Simulation summary

At the r²SCAN level, Cd1 Pb3 S3 Se1 in Pmmm, no. 47 shows a theoretical density of 7.297 g cm⁻³, a mean nearest-neighbour distance of 2.869 angstrom, a cell parameter a of 4.139 angstrom, a cell length b of 5.959 angstrom, a c lattice constant of 8.388 angstrom and an average Cd-site bond length (6 nearest neighbors) of 2.858 angstrom.